With transition-state theory on HSE06-D3(BJ)//r²SCAN+rVV10, we obtain for the reaction N-H* + HfCp(NMe2)3 → N-Hf(C5H5)(NMe2)2* + HNMe2 (HfCp(NMe2)3 = (cyclopentadienyl)tris(dimethylamido)hafnium) at a full inhibitor layer of methanesulfonic acid (bound by MeSO3H + NH2* → CH3SO3* + NH3; 3.4 per nm²) on amorphous Si3N4 with 4.3 NH2 and 4.3 NH per nm² (1.16 nm² cell, gas at 10 Pa) (remark: not checked against measurements; a spectator ligand has slipped on or left its metal; from a constrained structure, not a true saddle; its edge-sharing tetrahedra may be unusually reactive; one patch of a glass that a learned potential made; the slab has a lower form; with estimated vibrations) an activation energy of the reaction from the adsorbed state, from the local Arrhenius slope at 250 °C of 2.55 eV, a log10 of the rate constant from the adsorbed state in s⁻¹ at 250 °C of -13.6 and a log10 of the reactive sticking probability at 250 °C of -26.1. Calculations on the reaction [C5HF6O2]* + HfCl4 → Cl* + [C5HF6O2]HfCl3* at a full inhibitor layer of hexafluoroacetylacetone (enol) (bound by Hhfac → C5HO2F6* + ½ H2; 2.7 per nm²) on bare Cu(111) surface (cell footprint 1.48 nm², gas pressure set to 10 Pa) with transition-state theory on optB88-vdW//r²SCAN+rVV10 (remark: not checked against measurements; a higher saddle may lie on the way; from a constrained structure, not a true saddle; the top may be a constrained point on the way into the layer; with estimated vibrations) yield an activation energy of the reaction from the adsorbed state, from the local Arrhenius slope at 250 °C of 0.63 eV, a log10 of the rate constant from the adsorbed state in s⁻¹ at 250 °C of 7.5 and a log10 of the reactive sticking probability at 250 °C of -5.1. Calculations on the reaction [C6H5S]* + MoCl5 → Cl* + [C6H5S]MoCl4 at a full inhibitor layer of benzenethiol (bound by PhSH + OH* → C6H5S* + H2O; 2.7 per nm²) on amorphous Al2O3 surface bearing 7.2 OH groups per nm² (cell footprint 1.11 nm², gas pressure set to 10 Pa) with transition-state theory on optB88-vdW//r²SCAN+rVV10 (remark: not checked against measurements; a higher saddle may lie on the way; a lower path may exist; from a constrained structure, not a true saddle; one patch of a glass that a learned potential made; the slab has a lower form; the top may be a constrained point on the way into the layer; with estimated vibrations) yield an activation energy of the reaction from the adsorbed state, from the local Arrhenius slope at 400 °C of 1.08 eV, a log10 of the rate constant from the adsorbed state in s⁻¹ at 400 °C of 6.9 and a log10 of the reactive sticking probability at 400 °C of -0.2. With transition-state theory on optB88-vdW//r²SCAN+rVV10, we obtain for the reaction GaMe3 → C3H8Ga* + H* (by C-H scission, on the surface's metal atoms; GaMe3 = trimethylgallium) on TiN(100) (clean surface) (cell footprint 1.16 nm², gas pressure set to 10 Pa) (remark: r2SCAN+rVV10 missed its lab check on sticking probabilities) an activation energy of the reaction from the adsorbed state, from the local Arrhenius slope at 250 °C of 1.69 eV, a log10 of the rate constant from the adsorbed state in s⁻¹ at 250 °C of -3.5, a log10 of the backward rate constant (s⁻¹) at 250 °C of 5.6 and a log10 of the reactive sticking probability at 250 °C of -10.5. Calculations on the reaction TaCl5 → TaCl4* + Cl* at a full inhibitor layer of (dimethylamino)trimethylsilane (bound by SiMe3(NMe2) → SiC5H14N* + ½ H2; 2.0 per nm²) on bare W(110) surface (cell footprint 1.48 nm², gas pressure set to 10 Pa) with transition-state theory on r²SCAN+rVV10 (remark: not checked against measurements; from a constrained structure, not a true saddle; the inhibitors move aside, over an unknown barrier; the top may be a constrained point on the way into the layer; with estimated vibrations) yield an activation energy of the reaction from the adsorbed state, from the local Arrhenius slope at 400 °C of 0.27 eV, a log10(ν / s⁻¹) of the reaction out of the adsorbed state at 400 °C of 13.6, a log10 of the rate constant from the adsorbed state in s⁻¹ at 400 °C of 11.5, a log10 of the backward rate constant (s⁻¹) at 400 °C of -8.1 and a log10 of the reactive sticking probability at 400 °C of -0.6. With transition-state theory on rev-vdW-DF2//r²SCAN+rVV10, we obtain for the reaction [C4H9O3P]H* + HfCl4 → [C4H9O3P]HfCl3* + HCl at a full inhibitor layer of butylphosphonic acid (bound by BuPO3H2 + OH* → PC4H10O3* + H2O; 4.7 per nm²), less one molecule per cell, on amorphous Ta2O5 surface bearing 4.7 OH groups per nm² (cell footprint 1.27 nm², gas pressure set to 10 Pa) (remark: not checked against measurements; from a constrained structure, not a true saddle; one patch of a glass that a learned potential made; the products lie above the transition state; the reference layer relaxed to a lower form; the slab has a lower form; with estimated vibrations) an activation energy of the reaction from the adsorbed state, from the local Arrhenius slope at 250 °C of 0.49 eV, a log10 of the rate constant from the adsorbed state in s⁻¹ at 250 °C of 8.3 and a log10 of the reactive sticking probability at 250 °C of 0.0. Calculations on the reaction Ru(dmpd)2 → C14H21Ru* + H* (by C-H scission; Ru(dmpd)2 = bis(2,4-dimethylpentadienyl)ruthenium) at a full inhibitor layer of butanethiol (bound by BuSH → C4H9S* + ½ H2; 5.7 per nm²), less one molecule per cell, on bare Ru(0001) surface (cell footprint 1.57 nm², gas pressure set to 10 Pa) with transition-state theory on rev-vdW-DF2//r²SCAN+rVV10 (remark: not checked against measurements; an unconfirmed saddle; with estimated vibrations) yield an activation energy of the reaction from the adsorbed state, from the local Arrhenius slope at 250 °C of 2.92 eV, a log10 of the rate constant from the adsorbed state in s⁻¹ at 250 °C of -15.8 and a log10 of the reactive sticking probability at 250 °C of -30.3. With transition-state theory on r²SCAN+rVV10, we obtain for the reaction [C2H2N3]* + HfCp(NMe2)3 → NMe2* + [C2H2N3]Hf(C5H5)(NMe2)2 (HfCp(NMe2)3 = (cyclopentadienyl)tris(dimethylamido)hafnium) at a full inhibitor layer of 1,2,4-triazole (bound by triazole + OH* → C2H2N3* + H2O; 3.4 per nm²) on amorphous SiO2 surface bearing 4.1 OH groups per nm² (cell footprint 1.45 nm², gas pressure set to 10 Pa) (remark: not checked against measurements; a higher saddle may lie on the way; an unconfirmed saddle; one patch of a glass that a learned potential made; the slab has a lower form; with estimated vibrations) an activation energy of the reaction from the adsorbed state, from the local Arrhenius slope at 250 °C of 0.37 eV, a log10(ν / s⁻¹) of the reaction out of the adsorbed state at 250 °C of 11.2, a log10 of the rate constant from the adsorbed state in s⁻¹ at 250 °C of 7.6 and a log10 of the reactive sticking probability at 250 °C of -3.8. With transition-state theory on rev-vdW-DF2//r²SCAN+rVV10, we obtain for the reaction SiMe2(NMe2)2 → SiMe2(NMe2)* + NMe2* (with further changes of bonds; SiMe2(NMe2)2 = bis(dimethylamino)dimethylsilane) on bare C54-TiSi2(001) (1.57 nm² cell, gas at 10 Pa) (remark: this method missed its lab check on sticking probabilities; a lower path may exist; other bonds change too; the slab has a lower form) an activation energy of the reaction from the adsorbed state, from the local Arrhenius slope at 250 °C of 0.36 eV, a log10 of the rate constant from the adsorbed state in s⁻¹ at 250 °C of 7.8, a log10 of the backward rate constant (s⁻¹) at 250 °C of 1.4 and a log10(r_fwd / s⁻¹) per site at 250 °C, reverse reaction neglected of 3.2. With transition-state theory on optB88-vdW//r²SCAN+rVV10, we obtain for the reaction O-H* + HfI4 → O-HfI3* + HI at a full inhibitor layer of trimethoxy(propyl)silane (bound by Si(nPr)(OMe)3 + H* → SiC5H13O2* + CH4O; 2.5 per nm²), less one molecule per cell, on amorphous HfO2 surface bearing 6.7 OH groups per nm² (cell footprint 1.19 nm², gas pressure set to 10 Pa) (remark: not checked against measurements; from a constrained structure, not a true saddle; one patch of a glass that a learned potential made; the constraint may raise the top; the true top may be higher; with estimated vibrations) an activation energy of the reaction from the adsorbed state, from the local Arrhenius slope at 250 °C of 1.06 eV, a log10 of the rate constant from the adsorbed state in s⁻¹ at 250 °C of 2.9 and a log10 of the reactive sticking probability at 250 °C of -1.1. With transition-state theory on optB88-vdW//r²SCAN+rVV10, we obtain for the reaction Ru(EtCp)2 → C14H17Ru* + H* (by C-H scission; Ru(EtCp)2 = bis(ethylcyclopentadienyl)ruthenium) at a full inhibitor layer of aniline (bound by aniline → C6H6N* + ½ H2; 2.6 per nm²) on bare Mo(110) surface (cell footprint 1.54 nm², gas pressure set to 10 Pa) (remark: not checked against measurements; an unconfirmed saddle; with estimated vibrations) an activation energy of the reaction from the adsorbed state, from the local Arrhenius slope at 250 °C of 2.28 eV, a log10 of the rate constant from the adsorbed state in s⁻¹ at 250 °C of -9.1 and a log10 of the reactive sticking probability at 250 °C of -19.8. With transition-state theory on HSE06-D3(BJ)//r²SCAN+rVV10, we obtain for the reaction GeCl4 → GeCl3* + Cl* on bare Si0.5Ge0.5(100) in the p(2×2) buckled-dimer reconstruction (cell footprint 1.22 nm², gas pressure set to 10 Pa) (remark: r2SCAN+rVV10 missed its lab check on sticking probabilities; a lower path may exist; one random arrangement of the alloy) an activation energy of the reaction from the adsorbed state, from the local Arrhenius slope at 250 °C of 0.23 eV, a log10 of the rate constant from the adsorbed state in s⁻¹ at 250 °C of 10.1, a log10 of the backward rate constant (s⁻¹) at 250 °C of -14.6 and a log10 of the reactive sticking probability at 250 °C of -0.4. Calculations on the reaction O-H* + Ru(EtCp)(dmpd) → O-Ru(EtCp)* + Hdmpd (Ru(EtCp)(dmpd) = (2,4-dimethylpentadienyl)(ethylcyclopentadienyl)ruthenium) on amorphous TiO2 surface bearing 4.1 OH groups per nm² (cell footprint 1.46 nm², gas pressure set to 10 Pa) with transition-state theory on HSE06-D3(BJ)//r²SCAN+rVV10 (remark: r2SCAN+rVV10 missed its lab check on sticking probabilities; a lower path may exist; one patch of a glass that a learned potential made) yield an activation energy of the reaction from the adsorbed state, from the local Arrhenius slope at 250 °C of 0.95 eV, a log10 of the rate constant from the adsorbed state in s⁻¹ at 250 °C of 2.6, a log10 of the backward rate constant (s⁻¹) at 250 °C of 7.5 and a log10(r_fwd / s⁻¹) per site at 250 °C, reverse reaction neglected of 2.6.